Relaxed structures from a DFT study of Mn on Zn's site in ZnS (F-43m)

They can include metastable forms and reference structures, such as a clean host or a free molecule. Learned potentials proposed many of the starting structures, and made any amorphous part.

A periodic cell (MnS128Zn127, net moment 5 μB), relaxed in HSE06:
256
Lattice="-10.8506 10.8506 10.8506 10.8506 -10.8506 10.8506 10.8506 10.8506 -10.8506" pbc="T T T"
Zn 10.851 8.14 -8.14
Zn 8.137 10.851 -8.138
S 9.493 6.785 -6.786
S 14.916 6.779 -6.78
S 6.782 9.494 -6.782
Zn 10.851 5.432 -5.432
Zn 16.275 5.424 -5.424
Zn 8.138 8.139 -5.426
Zn 5.431 10.849 -5.419
S 9.49 4.08 -4.08
S 14.918 4.068 -4.068
S 6.779 6.784 -4.071
S 12.206 6.782 -4.069
S 4.069 9.494 -4.069
S 9.494 9.494 -4.069
S 6.785 12.207 -4.065
S 4.07 14.921 -4.066
Zn 5.421 2.714 -2.715
Zn 10.849 2.728 -2.729
Zn 16.276 2.712 -2.713
Zn 2.711 5.426 -2.712
Zn 8.135 5.428 -2.715
Zn 13.563 5.426 -2.713
Zn 5.424 8.139 -2.712
Zn 10.85 8.137 -2.712
Zn 8.14 10.85 -2.71
Zn 2.712 10.851 -2.713
Zn 5.425 13.563 -2.712
Zn 2.712 16.276 -2.712
S 4.069 1.356 -1.356
S 9.455 1.395 -1.395
S 14.919 1.357 -1.357
S 20.344 1.355 -1.355
S 1.356 4.069 -1.356
S 6.77 4.08 -1.36
S 12.207 4.069 -1.357
S 4.065 6.785 -1.357
S 9.494 6.781 -1.356
S 6.781 9.494 -1.356
S 12.205 9.493 -1.355
S 4.068 12.206 -1.356
S 1.355 14.919 -1.357
Zn -0.001 0 0
Zn 5.426 0 0
Zn 16.275 0 0
Zn 2.713 2.712 0
Zn 8.122 2.728 -0.002
Zn 13.578 2.728 0.002
Zn 0 5.425 0
Zn 5.418 5.431 0.001
Zn 10.85 5.424 0
Zn 2.71 8.14 0.001
Zn 8.138 8.137 0
Zn -0.001 10.85 0
Zn 5.425 10.85 0
Zn 2.71 13.561 -0.001
Zn 0 16.276 0
Zn 5.418 16.269 -0.001
S 4.069 -1.357 1.356
S 9.455 -1.396 1.395
S 14.919 -1.358 1.357
S 20.344 -1.355 1.355
S 1.357 1.355 1.355
S 6.781 1.357 1.357
S 12.245 1.394 1.395
S 17.631 1.356 1.356
S -1.357 4.068 1.356
S 4.068 4.069 1.356
S 9.493 4.069 1.357
S 14.93 4.08 1.36
S 1.355 6.782 1.357
S 6.781 6.782 1.356
S 12.207 6.78 1.356
S -1.356 9.495 1.357
S 4.068 9.495 1.357
S 9.495 9.493 1.355
S 1.355 12.206 1.357
S 6.781 12.207 1.356
S -1.356 14.919 1.357
S 4.064 14.916 1.357
S 1.356 17.632 1.356
Zn 5.422 -2.715 2.715
Zn 10.848 -2.729 2.729
Zn 16.276 -2.713 2.713
Zn 2.713 0 2.712
Zn 8.122 -0.002 2.728
Zn 13.579 0.001 2.728
Zn -0.001 2.71 2.71
Zn 5.424 2.713 2.713
Zn 10.852 2.728 2.728
Zn 16.279 2.715 2.715
Zn -2.712 5.426 2.712
Zn 2.712 5.424 2.712
Zn 8.137 5.426 2.713
Zn 13.565 5.429 2.715
Zn 0 8.138 2.713
Zn 5.425 8.138 2.712
Zn 10.85 8.137 2.712
Zn -2.713 10.851 2.713
Zn 2.712 10.85 2.713
Zn 8.14 10.851 2.71
Zn -0.001 13.563 2.713
Zn 5.424 13.562 2.712
Zn -2.713 16.276 2.712
Zn 2.711 16.275 2.712
S 9.49 -4.081 4.08
S 14.918 -4.069 4.068
S 1.356 -1.356 4.069
S 6.77 -1.36 4.08
S 12.207 -1.357 4.069
S -1.357 1.356 4.069
S 4.068 1.356 4.069
S 9.493 1.357 4.069
S 14.931 1.36 4.08
S -4.067 4.071 4.071
S 1.356 4.065 4.065
S 6.782 4.068 4.068
S 12.21 4.08 4.08
S -1.357 6.781 4.069
S 4.07 6.78 4.066
S 9.494 6.782 4.069
S -4.07 9.494 4.069
S 1.356 9.494 4.07
S 6.785 9.494 4.065
S -1.357 12.207 4.07
S 4.069 12.207 4.069
S 1.356 14.919 4.068
S 6.779 14.917 4.071
Zn 10.851 -5.432 5.432
Zn 16.274 -5.424 5.424
Zn 2.711 -2.712 5.426
Zn 8.135 -2.715 5.429
Zn 13.563 -2.713 5.426
Zn 0 0 5.425
Zn 5.418 0.001 5.432
Zn 10.85 0 5.424
Zn -2.712 2.712 5.426
Zn 2.712 2.712 5.425
Zn 8.137 2.713 5.426
Zn 13.565 2.715 5.429
Zn -5.425 5.426 5.426
Zn -0.001 5.419 5.419
Zn 5.426 5.424 5.424
Zn 10.849 5.431 5.432
Zn -2.713 8.137 5.425
Zn 2.714 8.136 5.422
Zn 8.138 8.138 5.425
Zn -0.001 10.85 5.426
Zn 5.431 10.851 5.419
Zn -2.715 13.565 5.422
Zn 2.712 13.563 5.424
S 9.493 -6.786 6.786
S 14.916 -6.78 6.78
S 6.779 -4.071 6.785
S 12.206 -4.069 6.782
S 4.064 -1.357 6.786
S 9.494 -1.357 6.781
S 1.355 1.356 6.782
S 6.781 1.356 6.782
S 12.207 1.356 6.781
S -1.357 4.068 6.782
S 4.07 4.066 6.78
S 9.494 4.069 6.782
S -4.069 6.782 6.782
S 1.36 6.77 6.77
S 6.784 6.78 6.78
S 12.207 6.785 6.786
S -6.783 9.494 6.781
S -1.358 9.493 6.782
S 4.08 9.49 6.77
S 9.494 9.495 6.782
S -4.081 12.211 6.77
S 1.357 12.207 6.781
S 6.782 12.206 6.782
Zn 10.851 -8.14 8.14
Zn 8.138 -5.426 8.139
Zn 5.424 -2.712 8.139
Zn 10.85 -2.713 8.138
Zn 2.71 0 8.14
Zn 8.138 -0.001 8.137
Zn 0 2.713 8.138
Zn 5.425 2.711 8.138
Zn 10.85 2.712 8.137
Zn -2.713 5.424 8.138
Zn 2.714 5.422 8.136
Zn 8.138 5.425 8.138
Zn -5.427 8.138 8.138
Zn 0.001 8.121 8.122
Zn 5.428 8.136 8.136
Zn 10.85 8.14 8.14
Zn 2.728 10.848 8.122
Zn -8.138 10.851 8.138
Zn -2.729 10.852 8.122
Zn 8.137 10.85 8.138
S 6.782 -6.782 9.495
S 4.069 -4.069 9.495
S 9.494 -4.069 9.494
S 6.781 -1.356 9.494
S 12.205 -1.356 9.494
S -1.356 1.357 9.495
S 4.068 1.356 9.495
S 9.495 1.355 9.494
S -4.07 4.068 9.495
S 1.356 4.07 9.494
S 6.785 4.065 9.494
S -6.783 6.781 9.495
S -1.357 6.781 9.493
S 4.08 6.77 9.49
S 9.494 6.782 9.495
S -9.494 9.495 9.495
S -4.07 9.493 9.494
S 1.395 9.454 9.455
S 6.78 9.494 9.494
Zn 5.431 -5.419 10.85
Zn 2.728 8.121 10.849
Zn 8.137 -8.138 10.851
Zn 2.712 -2.713 10.851
Zn 8.14 -2.711 10.85
Zn -0.001 0 10.851
Zn 5.425 0 10.851
Zn -2.713 2.713 10.851
Zn 2.712 2.713 10.85
Zn 8.14 2.71 10.851
Zn 0 5.426 10.851
Zn 5.431 5.419 10.852
Zn -8.138 8.138 10.851
Zn -2.729 8.121 10.852
Zn 8.137 8.138 10.85
Mn -0.001 10.849 10.85
S 6.785 -4.065 12.207
S 4.068 -1.357 12.207
S 1.355 1.357 12.206
S 6.781 1.356 12.207
S -1.357 4.07 12.207
S 4.068 4.068 12.207
S -4.081 6.77 12.211
S 1.356 6.781 12.208
S 6.782 6.781 12.207
Zn 5.425 -2.712 13.563
Zn 2.71 -0.001 13.561
Zn -0.001 2.713 13.563
Zn 5.424 2.712 13.562
Zn -2.715 5.422 13.565
Zn 2.712 5.424 13.563
S 4.07 -4.066 14.922
S 1.355 -1.357 14.919
S -1.356 1.356 14.919
S 4.065 1.357 14.916
S 1.355 4.068 14.92
S 6.779 4.071 14.917
Zn 2.712 -2.712 16.277
Zn -0.001 0 16.276
Zn 5.418 -0.001 16.27
Zn -2.713 2.712 16.277
Zn 2.711 2.712 16.275
S 1.356 1.356 17.633

A periodic cell (MnS128Zn127, net moment 5 μB), relaxed in DD-r2SCAN (18.4% exact exchange):
256
Lattice="-10.7864 10.7864 10.7864 10.7864 -10.7864 10.7864 10.7864 10.7864 -10.7864" pbc="T T T"
Zn 10.787 8.093 -8.092
Zn 8.089 10.787 -8.09
S 9.437 6.746 -6.746
S 14.828 6.739 -6.739
S 6.741 9.438 -6.741
Zn 10.787 5.4 -5.4
Zn 16.178 5.392 -5.392
Zn 8.09 8.091 -5.394
Zn 5.4 10.785 -5.386
S 9.433 4.058 -4.057
S 14.83 4.044 -4.044
S 6.739 6.744 -4.047
S 12.134 6.742 -4.045
S 4.044 9.438 -4.044
S 9.438 9.438 -4.044
S 6.745 12.135 -4.04
S 4.046 14.833 -4.042
Zn 5.389 2.699 -2.699
Zn 10.784 2.714 -2.714
Zn 16.18 2.697 -2.697
Zn 2.695 5.394 -2.696
Zn 8.087 5.397 -2.699
Zn 13.483 5.394 -2.697
Zn 5.392 8.091 -2.696
Zn 10.786 8.089 -2.696
Zn 2.696 10.787 -2.697
Zn 8.092 10.786 -2.694
Zn 5.393 13.482 -2.695
Zn 2.695 16.18 -2.695
S 9.394 1.392 -1.391
S 6.728 4.058 -1.352
S 4.045 1.348 -1.348
S 14.831 1.349 -1.349
S 20.223 1.347 -1.347
S 1.348 4.044 -1.347
S 12.135 4.045 -1.349
S 4.04 6.746 -1.348
S 9.437 6.74 -1.348
S 6.741 9.438 -1.347
S 12.133 9.437 -1.347
S 4.044 12.134 -1.348
S 1.347 14.831 -1.348
Zn -0.001 0 0
Zn 5.393 0 0
Mn 10.786 0 0
Zn 16.178 0 0
Zn 2.697 2.696 0
Zn 8.072 2.714 -0.001
Zn 13.5 2.714 0.002
Zn -0.001 5.393 0
Zn 5.385 5.4 0.001
Zn 10.786 5.392 0
Zn 2.693 8.093 0.001
Zn 8.089 8.089 0
Zn -0.001 10.786 0
Zn 5.393 10.786 0
Zn 2.693 13.48 -0.001
Zn -0.001 16.179 0
Zn 5.385 16.172 -0.001
S 4.045 -1.349 1.349
S 14.831 -1.349 1.349
S 20.223 -1.347 1.347
S 1.349 1.347 1.347
S 6.741 1.349 1.349
S 17.526 1.348 1.349
S -1.349 4.044 1.348
S 4.044 4.045 1.348
S 9.437 4.045 1.349
S 1.347 6.742 1.349
S 6.741 6.742 1.348
S 12.134 6.74 1.349
S -1.348 9.439 1.349
S 4.044 9.439 1.349
S 9.439 9.437 1.347
S 1.347 12.133 1.349
S 6.741 12.135 1.348
S -1.348 14.831 1.349
S 4.04 14.827 1.349
S 1.348 17.528 1.348
S 9.394 -1.392 1.392
S 12.177 1.392 1.392
S 14.843 4.058 1.353
Zn 5.389 -2.699 2.699
Zn 10.784 -2.714 2.715
Zn 16.18 -2.697 2.697
Zn 2.697 0 2.697
Zn 8.072 -0.002 2.714
Zn 13.5 0.002 2.714
Zn -0.001 2.694 2.694
Zn 5.391 2.697 2.697
Zn 10.787 2.714 2.714
Zn 16.183 2.699 2.699
Zn -2.696 5.394 2.696
Zn 2.695 5.393 2.696
Zn 8.089 5.394 2.697
Zn 13.485 5.397 2.699
Zn 0 8.09 2.697
Zn 5.393 8.09 2.696
Zn 10.786 8.089 2.697
Zn -2.697 10.787 2.697
Zn 2.696 10.786 2.697
Zn 8.092 10.787 2.694
Zn -0.001 13.483 2.697
Zn 5.392 13.482 2.696
Zn -2.697 16.18 2.696
Zn 2.695 16.179 2.696
S 14.83 -4.044 4.044
S 1.348 -1.348 4.045
S 12.135 -1.349 4.045
S -1.349 1.348 4.045
S 4.044 1.348 4.045
S 9.437 1.349 4.045
S -4.042 4.047 4.047
S 1.348 4.04 4.041
S 6.741 4.044 4.044
S -1.349 6.741 4.045
S 4.046 6.739 4.042
S 9.438 6.742 4.045
S -4.046 9.438 4.045
S 1.348 9.438 4.046
S 6.745 9.438 4.041
S -1.349 12.135 4.046
S 4.044 12.134 4.044
S 1.347 14.831 4.044
S 6.739 14.828 4.047
S 9.433 -4.058 4.058
S 6.728 -1.353 4.058
S 14.843 1.352 4.058
S 12.138 4.058 4.058
Zn 10.787 -5.401 5.401
Zn 16.178 -5.392 5.392
Zn 2.695 -2.696 5.394
Zn 8.087 -2.699 5.397
Zn 13.483 -2.697 5.395
Zn -0.001 0 5.393
Zn 5.385 0.001 5.401
Zn 10.786 0 5.393
Zn -2.696 2.696 5.394
Zn 2.695 2.696 5.393
Zn 8.089 2.697 5.395
Zn 13.485 2.699 5.397
Zn -5.393 5.394 5.394
Zn -0.002 5.386 5.386
Zn 5.394 5.392 5.392
Zn 10.785 5.4 5.401
Zn -2.698 8.089 5.392
Zn 2.698 8.087 5.39
Zn 8.09 8.09 5.393
Zn -0.001 10.786 5.394
Zn 5.4 10.787 5.386
Zn -2.699 13.485 5.39
Zn 2.696 13.483 5.392
S 9.437 -6.746 6.746
S 14.828 -6.739 6.74
S 6.739 -4.047 6.745
S 12.134 -4.045 6.742
S 4.04 -1.349 6.746
S 9.437 -1.348 6.741
S 1.347 1.348 6.742
S 6.741 1.348 6.742
S 12.134 1.348 6.741
S -1.349 4.044 6.742
S 4.046 4.042 6.74
S 9.438 4.045 6.742
S -4.045 6.742 6.742
S 1.352 6.729 6.729
S 6.744 6.739 6.74
S 12.134 6.746 6.746
S -6.743 9.438 6.742
S -1.35 9.437 6.741
S 4.057 9.434 6.729
S 9.437 9.439 6.742
S -4.058 12.139 6.729
S 1.349 12.136 6.741
S 6.741 12.134 6.742
Zn 10.787 -8.093 8.093
Zn 8.09 -5.394 8.091
Zn 5.392 -2.696 8.091
Zn 10.786 -2.696 8.089
Zn 2.693 0.001 8.093
Zn 8.089 0 8.089
Zn 0 2.697 8.09
Zn 5.393 2.696 8.091
Zn 10.786 2.696 8.089
Zn -2.698 5.392 8.09
Zn 2.698 5.389 8.088
Zn 8.09 5.393 8.091
Zn -5.395 8.089 8.09
Zn 0.001 8.072 8.072
Zn 5.396 8.087 8.088
Zn 10.785 8.093 8.093
Zn -8.09 10.787 8.09
Zn -2.715 10.788 8.072
Zn 2.714 10.785 8.072
Zn 8.089 10.786 8.09
S 6.741 -6.741 9.439
S 4.044 -4.044 9.439
S 9.438 -4.045 9.438
S 6.741 -1.348 9.438
S 12.133 -1.347 9.437
S -1.348 1.349 9.439
S 4.044 1.348 9.439
S 9.439 1.347 9.437
S -4.046 4.044 9.439
S 1.348 4.046 9.438
S 6.745 4.04 9.438
S -6.743 6.741 9.439
S -1.35 6.741 9.437
S 4.057 6.729 9.434
S 9.437 6.742 9.439
S -9.438 9.439 9.439
S -4.046 9.437 9.437
S 1.391 9.395 9.395
S 6.74 9.438 9.438
Zn 8.089 -8.09 10.787
Zn 5.4 -5.386 10.786
Zn 2.696 -2.697 10.787
Zn 8.092 -2.694 10.786
Zn -0.001 0 10.787
Zn 5.393 0 10.787
Zn -2.697 2.697 10.787
Zn 2.696 2.697 10.786
Zn 8.092 2.694 10.787
Zn -0.001 5.394 10.787
Zn 5.4 5.386 10.788
Zn -8.09 8.09 10.787
Zn -2.715 8.072 10.788
Zn 2.714 8.072 10.785
Zn 8.089 8.09 10.786
S 6.745 -4.04 12.135
S 4.044 -1.349 12.134
S 1.347 1.349 12.134
S 6.741 1.348 12.135
S -1.349 4.046 12.135
S 4.044 4.044 12.135
S -4.058 6.729 12.139
S 1.349 6.741 12.136
S 6.741 6.741 12.135
Zn 5.393 -2.696 13.483
Zn 2.693 -0.001 13.48
Zn -0.001 2.697 13.483
Zn 5.392 2.696 13.482
Zn -2.699 5.389 13.485
Zn 2.696 5.392 13.484
S 4.046 -4.042 14.834
S 1.347 -1.349 14.831
S -1.348 1.348 14.831
S 4.04 1.349 14.827
S 1.347 4.044 14.832
S 6.739 4.047 14.828
Zn 2.695 -2.696 16.18
Zn -0.001 0 16.18
Zn 5.385 -0.001 16.172
Zn -2.697 2.696 16.18
Zn 2.695 2.696 16.179
S 1.348 1.348 17.528

A periodic cell (MnS128Zn127, net moment 5 μB), relaxed in r2SCAN:
256
Lattice="-10.7803 10.7803 10.7803 10.7803 -10.7803 10.7803 10.7803 10.7803 -10.7803" pbc="T T T"
Zn 10.78 8.087 -8.087
Zn 8.084 10.78 -8.085
S 9.432 6.741 -6.741
S 14.82 6.736 -6.736
S 6.738 9.433 -6.737
Zn 5.389 5.391 -5.391
Zn 10.78 5.396 -5.396
Zn 8.085 8.086 -5.39
Zn 5.396 10.779 -5.384
S 9.428 4.053 -4.053
S 14.822 4.042 -4.042
S 6.735 6.74 -4.044
S 12.127 6.738 -4.043
S 4.042 9.433 -4.042
S 9.433 9.432 -4.042
S 6.741 12.128 -4.038
S 4.044 14.824 -4.04
Zn 5.387 2.697 -2.697
Zn 10.778 2.71 -2.71
Zn 16.171 2.695 -2.695
Zn 2.694 5.391 -2.694
Zn 8.083 5.393 -2.697
Zn 13.475 5.391 -2.695
Zn 5.389 8.086 -2.694
Zn 10.779 8.085 -2.695
Zn 2.694 10.78 -2.695
Zn 8.087 10.78 -2.692
Zn 5.39 13.475 -2.694
Zn 2.694 16.171 -2.694
S 9.397 1.383 -1.382
S 6.726 4.053 -1.351
S 4.043 1.348 -1.347
S 14.823 1.348 -1.348
S 20.212 1.346 -1.346
S 1.347 4.042 -1.347
S 12.128 4.043 -1.348
S 4.038 6.741 -1.348
S 9.432 6.737 -1.348
S 6.737 9.433 -1.347
S 12.126 9.432 -1.346
S 4.042 12.127 -1.347
S 1.346 14.822 -1.347
Zn -0.001 0 0
Zn 5.39 0 0
Mn 10.78 0.001 0
Zn 16.169 0 0
Zn 2.695 2.695 0
Zn 8.07 2.71 -0.001
Zn 13.49 2.71 0.001
Zn -0.001 5.39 0
Zn 5.383 5.396 0.001
Zn 10.78 5.39 0
Zn 2.692 8.088 0.001
Zn 8.085 8.085 0
Zn -0.001 10.78 0
Zn 5.39 10.78 0
Zn 2.692 13.473 0
Zn -0.001 16.17 0
Zn 5.383 16.164 0
S 4.043 -1.348 1.348
S 14.823 -1.348 1.349
S 20.212 -1.347 1.347
S 1.348 1.346 1.347
S 6.736 1.348 1.349
S 17.517 1.348 1.348
S -1.348 4.042 1.347
S 4.042 4.043 1.348
S 9.431 4.043 1.349
S 1.346 6.738 1.348
S 6.737 6.738 1.347
S 12.127 6.737 1.348
S -1.347 9.434 1.349
S 4.042 9.433 1.348
S 9.433 9.432 1.347
S 1.346 12.127 1.349
S 6.737 12.128 1.347
S -1.348 14.822 1.348
S 4.038 14.819 1.348
S 1.347 17.518 1.347
S 9.397 -1.382 1.383
S 12.162 1.383 1.383
S 14.833 4.053 1.351
Zn 5.387 -2.697 2.697
Zn 10.778 -2.71 2.71
Zn 16.171 -2.696 2.696
Zn 2.695 0 2.695
Zn 8.07 -0.001 2.71
Zn 13.489 0.001 2.71
Zn -0.001 2.693 2.693
Zn 5.388 2.695 2.696
Zn 10.781 2.71 2.71
Zn 16.173 2.697 2.697
Zn -2.695 5.391 2.695
Zn 2.694 5.39 2.694
Zn 8.084 5.391 2.696
Zn 13.477 5.393 2.697
Zn 0 8.085 2.696
Zn 5.39 8.086 2.695
Zn 10.78 8.085 2.695
Zn -2.695 10.78 2.696
Zn 2.694 10.78 2.696
Zn 8.087 10.781 2.693
Zn -0.001 13.475 2.696
Zn 5.389 13.474 2.695
Zn -2.695 16.171 2.694
Zn 2.694 16.17 2.695
S 14.822 -4.042 4.042
S 1.347 -1.347 4.042
S 12.128 -1.349 4.043
S -1.348 1.347 4.043
S 4.041 1.347 4.043
S 9.431 1.348 4.044
S -4.041 4.044 4.044
S 1.347 4.039 4.039
S 6.738 4.042 4.042
S -1.348 6.737 4.042
S 4.044 6.736 4.04
S 9.432 6.738 4.043
S -4.043 9.433 4.042
S 1.347 9.432 4.044
S 6.741 9.432 4.039
S -1.348 12.128 4.044
S 4.042 12.127 4.042
S 1.347 14.823 4.042
S 6.736 14.82 4.044
S 9.429 -4.053 4.053
S 6.727 -1.351 4.053
S 14.833 1.351 4.054
S 12.131 4.053 4.054
Zn 5.389 -5.391 5.391
Zn 10.78 -5.397 5.397
Zn 2.694 -2.695 5.391
Zn 8.083 -2.697 5.393
Zn 13.475 -2.696 5.392
Zn -0.001 0 5.39
Zn 5.383 0.001 5.397
Zn 10.78 0 5.39
Zn -2.695 2.694 5.391
Zn 2.694 2.694 5.39
Zn 8.084 2.695 5.391
Zn 13.477 2.697 5.393
Zn -5.39 5.391 5.391
Zn -0.001 5.384 5.384
Zn 5.39 5.389 5.39
Zn 10.779 5.396 5.397
Zn -2.696 8.085 5.389
Zn 2.696 8.083 5.388
Zn 8.085 8.086 5.39
Zn -0.001 10.78 5.391
Zn 5.396 10.781 5.384
Zn -2.697 13.477 5.388
Zn 2.695 13.476 5.389
S 9.432 -6.742 6.742
S 14.82 -6.736 6.736
S 6.735 -4.044 6.74
S 12.127 -4.043 6.738
S 4.038 -1.348 6.742
S 9.432 -1.348 6.737
S 1.346 1.348 6.738
S 6.737 1.347 6.738
S 12.127 1.348 6.737
S -1.348 4.042 6.738
S 4.044 4.04 6.736
S 9.432 4.043 6.738
S -4.043 6.738 6.738
S 1.351 6.727 6.727
S 6.74 6.736 6.736
S 12.128 6.741 6.742
S -6.739 9.433 6.738
S -1.349 9.432 6.737
S 4.053 9.429 6.727
S 9.432 9.433 6.738
S -4.054 12.131 6.727
S 1.348 12.129 6.737
S 6.738 12.128 6.738
Zn 10.78 -8.088 8.088
Zn 8.085 -5.391 8.086
Zn 5.389 -2.695 8.086
Zn 10.779 -2.695 8.085
Zn 2.692 0.001 8.088
Zn 8.085 0 8.085
Zn 0 2.696 8.086
Zn 5.39 2.694 8.086
Zn 10.78 2.695 8.085
Zn -2.696 5.389 8.085
Zn 2.696 5.387 8.084
Zn 8.085 5.39 8.086
Zn -5.392 8.085 8.085
Zn 0.001 8.07 8.071
Zn 5.392 8.083 8.084
Zn 10.779 8.088 8.088
Zn -8.085 10.78 8.086
Zn -2.71 10.782 8.071
Zn 2.709 10.779 8.071
Zn 8.084 10.78 8.086
S 6.738 -6.737 9.433
S 4.042 -4.042 9.433
S 9.433 -4.042 9.433
S 6.737 -1.347 9.433
S 12.126 -1.347 9.432
S -1.347 1.348 9.434
S 4.042 1.348 9.433
S 9.433 1.346 9.432
S -4.043 4.042 9.433
S 1.347 4.043 9.433
S 6.741 4.039 9.433
S -6.739 6.737 9.433
S -1.349 6.737 9.432
S 4.053 6.727 9.43
S 9.432 6.738 9.434
S -9.433 9.434 9.434
S -4.044 9.432 9.432
S 1.382 9.398 9.398
S 6.736 9.432 9.433
Zn 8.084 -8.085 10.781
Zn 5.396 -5.384 10.78
Zn 2.694 -2.696 10.781
Zn 8.087 -2.693 10.78
Zn -0.001 0 10.78
Zn 5.39 0 10.78
Zn -2.695 2.696 10.781
Zn 2.694 2.696 10.78
Zn 8.087 2.693 10.781
Zn -0.001 5.391 10.78
Zn 5.396 5.384 10.781
Zn -8.085 8.085 10.781
Zn -2.711 8.071 10.782
Zn 2.709 8.071 10.779
Zn 8.084 8.085 10.78
S 6.741 -4.039 12.128
S 4.042 -1.348 12.127
S 1.346 1.348 12.127
S 6.737 1.347 12.128
S -1.348 4.043 12.128
S 4.042 4.042 12.128
S -4.054 6.727 12.131
S 1.348 6.737 12.129
S 6.738 6.737 12.128
Zn 5.39 -2.694 13.475
Zn 2.692 -0.001 13.473
Zn -0.001 2.695 13.475
Zn 5.389 2.694 13.475
Zn -2.697 5.387 13.477
Zn 2.695 5.389 13.476
S 4.044 -4.04 14.825
S 1.346 -1.348 14.823
S -1.348 1.348 14.823
S 4.038 1.348 14.819
S 1.347 4.042 14.823
S 6.735 4.044 14.821
Zn 2.694 -2.694 16.171
Zn -0.001 0 16.171
Zn 5.383 -0.001 16.164
Zn -2.695 2.694 16.171
Zn 2.694 2.694 16.17
S 1.347 1.347 17.518
